Computed values

Mn2Zr3Se8 [C2/m] by r2SCAN+rVV10 => bulk modulus 44 GPa
V6ZnGa [Amm2] by r2SCAN meta-GGA => bulk modulus 152 GPa
SrY2CrN4 [Cmcm] by r2SCAN meta-GGA => bulk modulus 136 GPa
Zr4CuN2 [Cmcm] by r2SCAN meta-GGA => bulk modulus 180 GPa
FeNi4Rh [Amm2] by r2SCAN meta-GGA => bulk modulus 220 GPa
half-Heusler TiRhSb by r2SCAN meta-GGA => bulk modulus 155 GPa
Sc4BSe3 [Cmmm] by r2SCAN meta-GGA => bulk modulus 91 GPa
KSi2P3 [C2/c] by r2SCAN meta-GGA => bulk modulus 46 GPa
La2Rh3Pt [R-3m] by r2SCAN meta-GGA => bulk modulus 149 GPa
CaRhIn6 [P4/mmm] by r2SCAN meta-GGA => bulk modulus 60 GPa
ZrNi4Ir [F-43m] by r2SCAN meta-GGA => bulk modulus 227 GPa
Ba2Ir3As4 [Fmmm] by r2SCAN meta-GGA => bulk modulus 50 GPa
half-Heusler HfRuSb by r2SCAN meta-GGA => bulk modulus 154 GPa
Y2Mg3Ni2 [Cmmm] by r2SCAN meta-GGA => bulk modulus 56 GPa
Ni2PdSe4 [P-1] by r2SCAN meta-GGA => bulk modulus 81 GPa
Sr12As5N2 [C2/m] by r2SCAN+rVV10 => bulk modulus 37 GPa
Fe3TiSn2(PO4)6 [R3] by r2SCAN+U => bulk modulus 62 GPa
DyZn2 [Imma] by r2SCAN meta-GGA => bulk modulus 74 GPa
BaCaGaGeN [P21/m] by r2SCAN meta-GGA => bulk modulus 45 GPa
Y2CoCu [Amm2] by r2SCAN meta-GGA => bulk modulus 67 GPa
AgRuF5 [C2/c] by r2SCAN meta-GGA => bulk modulus 24 GPa
Pd8Pt2Ga [C2/m] by r2SCAN meta-GGA => bulk modulus 199 GPa
MnNiCuIn [F-43m] by r2SCAN meta-GGA => bulk modulus 128 GPa
Ag2ZnIn2S5 [Cm] by r2SCAN meta-GGA => bulk modulus 62 GPa